Simulation summary

crystal	system	method	remark	result
bare Ru(0001) slab	N atom (in C6H6N; bonded to H and C, and to Ru of the surface) of the adsorbed product of the step aniline → NHPh* + H* (aniline dissociates at a bond to H), areal coverage of 0.99 per square nanometer	r2SCAN ΔSCF on r2SCAN+rVV10 geometries	not checked against measurements; the product may have lower forms	core-level N 1s binding-energy shift (relative to N bonded to 2 H and C in gaseous aniline, after adding the adsorbate-free surface's work function) -2.79 eV; initial-state part of the N 1s shift (relative to N bonded to 2 H and C in gaseous aniline, after adding the adsorbate-free surface's work function) 0.73 eV; final-state (screening) part of the N 1s shift (relative to N bonded to 2 H and C in gaseous aniline, after adding the adsorbate-free surface's work function) -3.52 eV
unsupported 5-cation-layer (111) slab cleaved from ferroelectric o-Hf0.5Zr0.5O2 (Pca21)	polar axis c, Hf and Zr in alternate planes, in-plane lattice relaxed, with areas as cut, bare	r2SCAN+rVV10	this method missed its lab check	change from the bulk in the spacing between cation layers 1 and 2 (counted from the polarization's positive face) 1.4 %; change from the bulk in the spacing between cation layers 2 and 3 (counted from the polarization's positive face) 1.7 %; change from the bulk in the spacing between cation layers 3 and 4 (counted from the polarization's positive face) 1.7 %; change from the bulk in the spacing between cation layers 4 and 5 (counted from the polarization's positive face) 1.3 %